NaP2 in C2/m by Boltzmann equation in r²SCAN -> Wigner coherence term as a fraction of the total lattice thermal conductivity at 300 K (r2SCAN, Boltzmann transport) 5.80 %, max/min LTC anisotropy at 300 K (DFT-r2SCAN + BTE) 5.47, r2SCAN BTE phonon thermal conductivity κ_ph in the direction of poorest heat conduction at 300 K 1.27 W m-1 K-1, average phonon linewidth-to-frequency ratio at 300 K from the Boltzmann transport equation with r2SCAN 3.04 %, direction-averaged lattice contribution to the thermal conductivity at 300 K from Boltzmann transport theory at the r2SCAN level 3.35 W m-1 K-1
NaCaMnO4 in Pnma, orthorhombic by r²SCAN+U, at 300 K with vibrations -> atomic volume at 300 K with phonon contributions (r2SCAN+U) 14.26 Å^3/atom
V2Ru2Ge in R-3m, rhombohedral by r2SCAN -> ΔH_f -0.41 eV atom⁻¹
diholmium tritelluride in Fddd, orthorhombic by r2SCAN -> bulk modulus B 35 GPa
FeAl6 in Cmcm, (221) surface, no spin by r2SCAN -> WF 4.41 eV
Sc3NiSi3 in C2/m, monoclinic by r2SCAN -> product λ⟨ω²⟩ of EPC constant and mean square phonon frequency in r2SCAN, with any SOC correction 239 meV², logarithmically averaged phonon energy ħω_log 21.2 meV
LaCoSiN in P4/nmm, tetragonal by r2SCAN -> frequency of the softest optical mode at the Brillouin-zone center 111 cm-1, highest Γ-point phonon frequency without LO–TO splitting 735 cm-1
PbTi2O6 in Pbcn, orthorhombic by r²SCANh -> ΔH_f -2.54 eV atom⁻¹
SrPt6As2 in Pa-3, cubic by r2SCAN -> spectral width of the hyperbolic region 0.00 eV, CIELAB chroma C*_ab 3, lightness index L* 77, a* (+ red, − green) 1, CIE b* 3, minimum plasma energy over polarizations 1.85 eV
Na3Cd4 in Immm, (114) surface by r²SCAN+rVV10 (remark: perhaps lowered by a distortion) -> specific surface energy 0.42 J m⁻²
Sr3Sc4O9 in R3, rhombohedral, (01-15) slab by r2SCAN -> specific surface energy 1.19 J m⁻²
Sr2CdAs2 in Cmc21, orthorhombic by r2SCAN -> ΔH_f -1.15 eV atom⁻¹
Cu2HgSiTe3Se in Cm, monoclinic by HSE06 -> calculated band gap 0.71 eV
Cu2MgGeTe4 in I-42m by Boltzmann equation in r²SCAN+rVV10 -> Wigner coherence term as a fraction of the total lattice thermal conductivity at 300 K (r2SCAN, Boltzmann transport) 1.23 %, κ_L,max/κ_L,min (r2SCAN+vdW, 300 K) 1.28, vdW-corrected r2SCAN phonon thermal conductivity κ_ph in the direction of poorest heat conduction at 300 K 5.22 W m-1 K-1, mode-averaged phonon linewidth normalized by frequency at 300 K in r2SCAN with van der Waals corrections 1.3 %, direction-averaged lattice contribution to the thermal conductivity at 300 K from Boltzmann transport theory at the r2SCAN level 6.19 W m-1 K-1
Ti3VC3N in R3m, spin-orbit: if heavy by phonons alone in r²SCAN, at 300 K -> ρ_ph(300 K) 34.13 μΩ-cm, r2SCAN electron mean free path at 300 K, including any spin-orbit correction 4.3 nm
Tl6Si2O7 in P-3, trigonal by HSE06 -> calculated band gap 2.16 eV